Task: estimate the r2SCAN result for Na2NiVF7 (space group #74).
Answer: calculated E_g of the Na-free host 0.49 eV

Task: estimate the r2SCAN result for NaSrCo2F7 (space group #74) (element: Na).
Answer: calculated E_g of the Na-free host 0.00 eV

Q: What does r2SCAN give for Na2NiF4 (space group #14) (element: Na)?
A: The calculated E_g of the Na-free host is 0.00 eV.

Q: What does r2SCAN give for NASICON Na4V2(PO4)3 (element: Na)?
A: The calculated E_g of the Na-free host is 0.00 eV.

Q: What does r2SCAN give for Na2SrCo(PO4)2 (space group #14) (element: Na)?
A: The calculated E_g of the Na-free host is 0.41 eV.